{"compound": "low-density a-InGaZnO4 model with ρ = 5.53 g·cm⁻³", "system": "O atom (bonded to 2 In, 1 Ga and 1 Zn at 1.84 to 2.65 Å), melt-quench model no. 6, without defects", "method": "r2SCAN", "remark": "such values missed their lab check; a learned potential made the glass", "¹⁷O C_Q [MHz]": 2.07, "quadrupole asymmetry parameter η": 0.59}
{"compound": "an isolated pair of neutral Zn atoms", "system": "lowest electronic state found, spin-unrestricted", "method": "scalar-relativistic Hartree-Fock", "remark": "unlike r2SCAN's", "Nα − Nβ at R = 0.5 Å": 0.00, "Nα − Nβ at R = 0.7 Å": 2, "Nα − Nβ at R = 0.9 Å": 4, "Nα − Nβ at R = 1.5 Å": 2, "Nα − Nβ at R = 1.6 Å": 2}
{"compound": "amorphous SiO2 with 4.1 OH/nm²", "system": "RuO4 adsorbed on a full inhibitor layer of CF3COOH (bound by CF3COOH + OH* → C2O2F3* + H2O; 3.4 per nm²), 1.45 nm² surface unit cell", "method": "r2SCAN+rVV10", "remark": "one patch of a glass that a learned potential made; the slab has a lower form", "minimum Ru(molecule)–F(inhibitor) distance [Å]": 3.24, "vertical distance of the precursor's Ru above the undisturbed layer's highest heavy atom [Å]": -0.6, "net charge of the adsorbed molecule by Bader charge analysis [e]": 0.00}
{"compound": "aqueous ligand substitution [MnF3(H2O)3]⁻ + F⁻ → [MnF4(H2O)2]²⁻ + H2O", "method": "ωB97M-V/SMD//B3LYP-D4 with 12 explicit outer waters", "remark": "this method missed its lab check; the method's mean absolute error on like measurements is 1.8 log units", "log K for binding at 25 °C": -0.5, "standard-state reaction Gibbs free energy (25 °C) [kJ/mol]": 2.6}
{"compound": "dimerized Ge(100)-(2×1) with one terminal Ge-H bond per dimer atom", "system": "etch step (*Ge)GeF3 + H2O(g) → *GeH + GeF3(OH)(g) (H2O breaking the last Ge-Ge back bond; once the site has reacted with 2 HF), 1.28 nm² supercell", "method": "r2SCAN+rVV10", "remark": "may include the relief of strain in an etched pit", "new Ge-H bond length in the product [Å]": 1.54}
{"compound": "an isolated pair of neutral Ga and Tl atoms", "system": "lowest electronic state found, head-on collision, by centre-of-mass energy", "method": "scalar-relativistic CCSD(T)", "remark": "not checked against measurements; lacks spin-orbit coupling, which matters here", "classical turning point at 1 eV [Å]": 2.043, "classical turning point at 3 eV [Å]": 1.899, "classical turning point at 10 eV [Å]": 1.672, "classical turning point at 30 eV [Å]": 1.431, "classical turning point at 100 eV [Å]": 1.163}
{"compound": "Rh1 Si1", "space_group": "P213, no. 198", "system": "silicon-on-rhodium antisite defect (SiRh)", "method": "LAK + defect scattering theory", "remark": "not checked against measurements; only the initial slope, as a whole at.% may add far less; may not be converged with the cell's size", "residual resistivity per atomic percent in the dilute limit [μΩ cm per at.%]": 762}
{"compound": "Ce-doped polar orthorhombic HfO2 (Pca2₁) with Ce on 12.5% of cation sites", "system": "film orientation (001), +2% biaxial strain, Hf28Ce4O64 simulation cell, one quasi-random structure", "method": "r2SCAN+rVV10", "V per cation [Å^3]": 35.08, "average polar distortion amplitude per anion, measured from the fluorite positions [Å]": 0.249, "σ∥ (mean in-plane stress, tensile positive) [GPa]": 8.0}
{"compound": "Σ49 (9-14)[11-2] symmetric tilt grain boundary in bcc Nb", "method": "r2SCAN", "remark": "not checked against measurements; a lower structure may exist; may depend on the cell's size", "W_sep (to plain, relaxed crystal faces) [J/m2]": 3.57}
{"compound": "amorphous In-Ga-Zn oxide (In:Ga:Zn = 1:2:1)", "system": "O atom (bonded to 1 Ga and 2 Zn; 3.78 Å from the defect) at interstitial H (charge -1; as a hydroxyl; nearest metals Zn at 2.5 Å, Zn at 2.5 Å, Zn at 2.5 Å, Ga at 3.2 Å and Ga at 3.2 Å)", "method": "r2SCAN", "remark": "such values missed their lab check; a learned potential made the glass; metals trap two of the electrons, and in HSE06 such forms are almost never as stable as charge +1; includes a lasting rearrangement of the glass", "¹⁷O C_Q [MHz]": 2.95, "quadrupole asymmetry parameter η": 0.41}
{"compound": "[CdCl3(OH)]²⁻ in aqueous solution", "system": "tetrahedrally coordinated, S = 0 state", "method": "ωB97M-V/SMD//B3LYP-D4 with no outer waters", "Wiberg index for the cadmium–chlorine bond": 0.20, "WBI(Cd–OH)": 0.20}
{"compound": "a-HfO2 between two TaN(001) contacts", "system": "O atom (bonded to 1 Ta at 2.03 Å and 2 Hf at 2.07 to 2.11 Å; 1.9 Å into the amorphous HfO2 from the electrode's outer plane) in a stack", "method": "PBEsol ΔSCF on r2SCAN geometries", "remark": "atoms' shifts narrowly missed their lab check; one small model of the interface; the oxide's binding energies are probably too high", "O 1s binding energy relative to the Fermi level, calibrated to one measured line [eV]": 531.17}